{"formula": "low-density a-InGaZnO4 model with ρ = 5.53 g·cm⁻³", "case": "O atom (bonded to 2 In and 2 Ga; 2.80 Å from the defect) at an O vacancy holding one H (charge +1; as H on metal; the missing O was bonded to 3 In and 1 Ga; nearest metals Ga at 1.9 Å, In at 2.2 Å, In at 2.4 Å, In at 2.6 Å and Zn at 3.3 Å)", "xc": "HSE06 on r²SCAN geometries", "remark": "such values missed their lab check; a learned potential made the glass; includes a lasting rearrangement of the glass", "quadrupole coupling C_Q of ¹⁷O [MHz]": 3.47}
{"formula": "amorphous SiO2 with 4.1 OH/nm²", "case": "reaction [C8H11O2Si]* + Ru(tmm)(CO)3 → [C8H11O2Si]Ru(tmm)(CO)2* + CO (Ru(tmm)(CO)3 = tricarbonyl(trimethylenemethane)ruthenium) at a full inhibitor layer of trimethoxy(phenyl)silane (bound by SiPh(OMe)3 + H* → SiC8H11O2* + CH4O; 2.1 per nm²), less one molecule per cell,, 1.45 nm² cell, gas at 10 Pa", "xc": "transition-state theory on r²SCAN+rVV10", "remark": "not checked against measurements; an unconfirmed saddle; one patch of a glass that a learned potential made; the reference layer relaxed to a lower form; the slab has a lower form; with estimated vibrations", "log10 of the prefactor of the reaction from the adsorbed state in s⁻¹ (250 °C)": 11.9, "log10 of the rate constant of the reaction from the adsorbed state in s⁻¹ (250 °C)": -10.9}